Simulation summary

At the transition-state theory on rev-vdW-DF2//r2SCAN+rVV10 level, the etch step (*O)GeF3 + HCl(g) → *OH + GeClF3(g) (HCl breaking the last Ge-O back bond; once the site has reacted with 2 HF; Ge in place of the reacting Si atom; the site also has a dative bond to *OH) on α-cristobalite SiO$_2$(101) surface with 4.9 single silanols/nm² (1.63 nm² supercell) (remark: r2SCAN+rVV10 missed its lab check on barriers) shows a log₁₀ of the barrier-crossing rate (s⁻¹ per free site) from the gas phase at 25 °C and 1 Torr of -6.7, a log₁₀ of the barrier-crossing rate (s⁻¹ per free site) from the gas phase at 250 °C and 1 Torr of -2.7, a log₁₀ of the barrier-crossing rate (s⁻¹ per free site) from the gas phase at 600 °C and 1 Torr of -0.5, a log10(k/s⁻¹) for barrier crossing from the adsorbed state at 25 °C of -2.5, a log10(k/s⁻¹) for barrier crossing from the adsorbed state at 250 °C of 3.7 and a log10(k/s⁻¹) for barrier crossing from the adsorbed state at 600 °C of 7.0.